{"formula": "In-Hf-Si-Ge-O glass (cation ratio In:Hf:Si:Ge = 50:27:17:6)", "xc": "r2SCAN+rVV10", "remark": "a learned potential made the glass", "high-frequency dielectric constant ε∞": 3.86, "static dielectric constant": 14.4}
{"formula": "Zr-Ta-Nb-Ti-O glass (cation ratio Zr:Ta:Nb:Ti = 55:31:7:7)", "xc": "r2SCAN+rVV10", "remark": "a learned potential made the glass", "high-frequency dielectric constant ε∞": 4.66, "static dielectric constant": 22.4}
{"formula": "Si35.1O54.5N10.4 glass", "xc": "r2SCAN+rVV10", "remark": "a learned potential made the glass; the cells have voids", "high-frequency dielectric constant ε∞": 2.40, "static dielectric constant": 4.45}
{"formula": "ITZO glass (In:Sn:Zn = 41:32:27)", "xc": "r2SCAN+rVV10", "remark": "a learned potential made the glass", "high-frequency dielectric constant ε∞": 4.39, "static dielectric constant": 15.6}
{"formula": "Al35.1Hf8.8O28.1N28.1 glass", "xc": "r2SCAN+rVV10", "remark": "a learned potential made the glass", "high-frequency dielectric constant ε∞": 4.09, "static dielectric constant": 13.1}
{"formula": "HZO glass (Hf:Zr = 66:34)", "xc": "r2SCAN+rVV10", "remark": "a learned potential made the glass", "high-frequency dielectric constant ε∞": 4.45, "static dielectric constant": 21.2}
{"formula": "Hf-Y-La-Al-O glass (cation ratio Hf:Y:La:Al = 48:25:18:9)", "xc": "r2SCAN+rVV10", "remark": "a learned potential made the glass", "high-frequency dielectric constant ε∞": 4.13, "static dielectric constant": 21.2}
{"formula": "Se-S-Ge-As glass (19 at.% S, 15 at.% Ge and 11 at.% As, balance Se)", "xc": "r2SCAN+rVV10", "remark": "a learned potential made the glass", "high-frequency dielectric constant ε∞": 6.16, "static dielectric constant": 7.88}
{"formula": "amorphous Zr47Al29Ta24 oxide", "xc": "r2SCAN+rVV10", "remark": "a learned potential made the glass", "high-frequency dielectric constant ε∞": 4.20, "static dielectric constant": 18.2}
{"formula": "amorphous Ge32Sn14S54", "xc": "r2SCAN+rVV10", "remark": "a learned potential made the glass", "high-frequency dielectric constant ε∞": 9.02, "static dielectric constant": 24.7}
{"formula": "amorphous La48Hf44Zr8 oxide", "xc": "r2SCAN+rVV10", "remark": "a learned potential made the glass", "high-frequency dielectric constant ε∞": 4.27, "static dielectric constant": 21.9}
{"formula": "Si-La-O glass (cation ratio Si:La = 62:38)", "xc": "r2SCAN+rVV10", "remark": "a learned potential made the glass", "high-frequency dielectric constant ε∞": 3.04, "static dielectric constant": 11.3}
{"formula": "amorphous Si63Y37 oxynitride with 32% N", "xc": "r2SCAN+rVV10", "remark": "a learned potential made the glass", "high-frequency dielectric constant ε∞": 3.50, "static dielectric constant": 11.3}
{"formula": "(Hf0.59Si0.41)O2 glass", "xc": "r2SCAN+rVV10", "remark": "a learned potential made the glass", "high-frequency dielectric constant ε∞": 3.33, "static dielectric constant": 11.4}
{"formula": "Si0.581N0.419:H glass (26 at.% H, mass density 2.495 g cm⁻³)", "xc": "r2SCAN+rVV10", "remark": "a learned potential made the glass", "high-frequency dielectric constant ε∞": 6.38, "static dielectric constant": 11.2}
{"formula": "amorphous Si31Al29B29La11 oxynitride with 48% N", "xc": "r2SCAN+rVV10", "remark": "a learned potential made the glass", "high-frequency dielectric constant ε∞": 3.44, "static dielectric constant": 9.05}